With SG4, we obtain for rhombohedral Sc4Ir2In (R-3m) a density of states within about 0.4 eV of the Fermi level of 0.614 states/eV per atom.